DFT results

When tetragonal NbTi₃N₄ (I4/mmm) is calculated with DFT-PBEsol, the C33 is 679.8 GPa, the C44 is 150.3 GPa, the ν_VRH is 0.243, the vL (polycrystal) is 9.477 km s⁻¹, the aggregate shear-wave velocity VS is 5.519 km s⁻¹ and the Debye characteristic temperature from elastic data is 856.9 K.